With DFT-r2SCAN, we obtain for NiAs-type TiSb [P63/mmc] an α_V/3 at 1000 K of 9.9 ppm/K. Calculations on CuCaP [P63/mmc] with DFT-r2SCAN yield an α_V/3 at 1000 K of 14.4 ppm/K. With DFT-r2SCAN, we obtain for ZnS [P3m1] an α_V/3 at 200 K of 6.1 ppm/K, an α_V/3 at 300 K of 7.4 ppm/K, an α_V/3 at 400 K of 7.9 ppm/K, an α_V/3 at 500 K of 8.2 ppm/K, an α_V/3 at 700 K of 8.4 ppm/K and an α_V/3 at 1000 K of 8.5 ppm/K. In experiments on ZnS (zincblende, F-43m), the linear thermal expansion coefficient is 6.36 10⁻⁶/K (300 K). With DFT-r2SCAN, we obtain for MgGe2O5 [P-1] an α_V/3 at 100 K of 2.8 ppm/K, an α_V/3 at 200 K of 6.1 ppm/K, an α_V/3 at 300 K of 7.9 ppm/K, an α_V/3 at 400 K of 8.9 ppm/K, an α_V/3 at 500 K of 9.5 ppm/K and an α_V/3 at 700 K of 10.0 ppm/K. With DFT-r2SCAN, we obtain for Mg3BN3 [P4/mmm] an α_V/3 at 1000 K of 14.1 ppm/K. Calculations on FeB-type YPt [Pnma] with DFT-r2SCAN yield an α_V/3 at 100 K of 7.9 ppm/K, an α_V/3 at 200 K of 9.6 ppm/K, an α_V/3 at 300 K of 10.0 ppm/K, an α_V/3 at 400 K of 10.1 ppm/K, an α_V/3 at 500 K of 10.2 ppm/K and an α_V/3 at 700 K of 10.4 ppm/K. Calculations on GaInN2 [I-42d] with DFT-r2SCAN yield an α_V/3 at 200 K of 2.6 ppm/K, an α_V/3 at 300 K of 3.9 ppm/K, an α_V/3 at 400 K of 4.7 ppm/K, an α_V/3 at 500 K of 5.2 ppm/K, an α_V/3 at 700 K of 5.6 ppm/K and an α_V/3 at 1000 K of 5.9 ppm/K. With r²SCAN+rVV10, we obtain for In4Sb3As [P-43m] an α_V/3 at 1000 K of 5.7 ppm/K and an α_V/3 at 1300 K of 5.7 ppm/K.